| crystal | symmetry | theory | remark | alloy formation enthalpy from the I4/mmm parent compounds CsFe2P2 and CsFe2Sb2 [meV per atom] |
|---|---|---|---|---|
| Cs2Fe4SbP3 | Amm2 | AM05 | doubtful: it includes the strain energy of another functional's geometry | 28.73 |